First-principles data

| Compound | Space group | System | Theory | Quadrupolar coupling constant of ⁹¹Zr [MHz] | Voronoi spin population of the atom [electrons] |
|---|---|---|---|---|---|
| monoclinic ZrO2 | P21/c | C on O's site next to Y on Zr's site, charge +2, spin 1/2, on the O site with 3 Zr at a mean 2.09 Å, about C1 symmetry, nucleus: Zr with 6 O at 2.07 to 2.24 Å and 1 C at 2.31 Å, 2.31 Å from the atom with the most spin | PBEsol on HSE06 geometries | 35.6 | 0.119 |